Simulation summary

| compound | symmetry | theory | result |
|---|---|---|---|
| Sc5Ni2Pt | I4/mcm | r2SCAN | states at the Fermi level per eV per atom of its element (Sc 3d) 1.24; states at the Fermi level per eV per atom of its element (Ni 3d) 0.43; states at the Fermi level per eV per atom of its element (Pt 5d) 0.16 |
| CoNi9Zn2 | P4/mmm | r2SCAN | states at the Fermi level per eV per atom of its element (Co 3d) 0.88; states at the Fermi level per eV per atom of its element (Ni 3d) 0.58; states at the Fermi level per eV per atom of its element (Zn 3d) 0.019 |
| Ba3Ir4Ge16 | I4/mmm | r2SCAN | states at the Fermi level per eV per atom of its element (Ba 5d) 0.31; states at the Fermi level per eV per atom of its element (Ir 5d) 0.42; states at the Fermi level per eV per atom of its element (Ge 4s) 0.059; states at the Fermi level per eV per atom of its element (Ge 4p) 0.43 |
| Sc4NiRh2Pt | R-3m | r2SCAN | states at the Fermi level per eV per atom of its element (Sc 3d) 0.33; states at the Fermi level per eV per atom of its element (Ni 3d) 0.49; states at the Fermi level per eV per atom of its element (Rh 4d) 0.42; states at the Fermi level per eV per atom of its element (Pt 5d) 0.20 |
| La3AuSi3 | Imm2 | r2SCAN | states at the Fermi level per eV per atom of its element (La 5d) 0.69; states at the Fermi level per eV per atom of its element (La 4f) 0.066; states at the Fermi level per eV per atom of its element (Au 5d) 0.069; states at the Fermi level per eV per atom of its element (Si 3p) 0.19 |
| Zr4Pt2N | Fd-3m | r2SCAN | states at the Fermi level per eV per atom of its element (Zr 4d) 0.25; states at the Fermi level per eV per atom of its element (Pt 5d) 0.082; states at the Fermi level per eV per atom of its element (N 2p) 0.011 |
| Zr4SbAsP2 | P-6m2 | r2SCAN | states at the Fermi level per eV per atom of its element (Zr 4d) 0.44; states at the Fermi level per eV per atom of its element (Sb 5s) 0.007; states at the Fermi level per eV per atom of its element (Sb 5p) 0.048; states at the Fermi level per eV per atom of its element (As 4s) 0.004; states at the Fermi level per eV per atom of its element (As 4p) 0.034; states at the Fermi level per eV per atom of its element (P 3p) 0.026 |
| Mg2Ni2AuZn5 | P4/mbm | r2SCAN | states at the Fermi level per eV per atom of its element (Ni 3d) 0.46; states at the Fermi level per eV per atom of its element (Au 5d) 0.065; states at the Fermi level per eV per atom of its element (Zn 3d) 0.008 |